| Formula | Symmetry | Case | Functional | Remark | Result |
|---|---|---|---|---|---|
| triclinic WMo3S3Se5 | P1, #1 | neutral Se_{S} (site 3 of 3), pure-element reservoirs, 24-atom supercell | r2SCAN+D3(BJ) | - | formation energy E_f 0.50 eV |
| hexagonal Ta4GaAlC2 | P-6m2, #187 | N_{C}, on 1 of 8 sublattice sites | HSE06 hybrid DFT | doubtful: it includes the strain energy of another functional's geometry | substitutional energy -0.13 eV |
| trigonal Ta2Sn2S7Se | P3m1, #156 | - | HSE06+D3(BJ) | - | DOS within ~0.4 eV of E_F 0.219 states/eV per atom |
| cubic RuFeRhGa | F-43m, #216 | - | GGA-PBEsol | - | Debye temperature from elastic wave velocities 448.8 K |
| orthorhombic Rh5GaS8 | F222, #22 | neutral Ga_{Rh} (6-fold site), pure-element reservoirs, 28-atom supercell | r2SCAN meta-GGA | - | formation energy E_f -0.51 eV |
| tetragonal W2Mo5 (101) | I4/mmm, #139 | 9.3 Å thin film | rVV10 | doubtful: it includes the strain energy of another functional's geometry | E_surf 3.72 J m⁻² |
| orthorhombic Mg5Rh6Si (010) | Cmmm, #65 | 12.9 Å thin film | r2SCAN meta-GGA | - | mean nearest-neighbour distance 2.550 Å; film thickness (nucleus to nucleus) 11.31 Å; separation of the closest pair of atoms 2.432 Å |
| orthorhombic Y2PdAuAl4 | Amm2, #38 | neutral Y_{Pd}, 32-atom supercell | HSE06 hybrid DFT | - | DOS within ~0.4 eV of E_F 0.279 states/eV per atom |